Computed values

| Formula | Symmetry | Theory | Remark | net magnetization [μ_B/atom] |
|---|---|---|---|---|
| CsCuHfSe3 | P21/m, No. 11 | r2SCAN+rVV10 | - | 0.00 |
| Mg8Cd8Zn15PtTe32 | P-4 | HSEsol | - | 0.00 |
| In2TiO5 | Pnma | r²SCAN | - | 0.00 |
| YRuSi2 | Cmcm, No. 63 | r²SCAN | - | 0.00 |
| ThPa3C4 | P4/mmm | r2SCAN+rVV10 | - | 0.00 |
| InNbN2 | P63/mmc, No. 194 | HSEsol | - | 0.00 |
| Hg2CdSe2S | Cmc21, No. 36 | r2SCAN+rVV10 | - | 0.00 |
| GdTi4C2O4 | P2/m, No. 10 | r²SCAN | the magnetic order is undecided | 0.63 |
| Zr2PTe2 | R-3m, No. 166 | r2SCAN+rVV10 | - | 0.00 |
| PdWO4 | C2/c, No. 15 | r2SCAN+U | - | 0.00 |
| K2VO(P2O7) | P4bm, No. 100 | r2SCAN+U | the magnetic order is undecided | 0.00 |
| K3Au2In5 | Ibam, No. 72 | r²SCAN | - | 0.00 |
| NdAsO3 | Pnma, No. 62 | r²SCAN | 4f moments left out | 0.00 |
| Ni12Ga4C3 | Im-3m | r²SCAN | - | 0.00 |
| CaY4Mg3Al4Hf4O24 | I-4, No. 82 | r²SCAN | - | 0.00 |
| YWN3 | Pnma, No. 62 | HSE | - | 0.00 |
| SiSe2 | I41/a | r2SCAN+rVV10 | - | 0.00 |
| EuGe39Se32S8 | P1, No. 1 | r²SCAN | the magnetic order is undecided | 0.09 |
| LiAlN | P-3m1, No. 164 | r²SCAN | - | 0.00 |
| NaCa7Ni15O20(PO6)(O2)7 | Pm, No. 6 | r2SCAN+U | the magnetic order is undecided | 0.29 |
| La3AgO6 | P2/m, No. 10 | HSEsol | - | 0.00 |
| Ba4Bi3ReO12 | R3c | r²SCAN | - | 0.00 |
| Pd6Ge2Te | P-62c, No. 190 | r2SCAN+rVV10 | - | 0.00 |
| AuSbF6 | P-1, No. 2 | r2SCAN+rVV10 | - | 0.00 |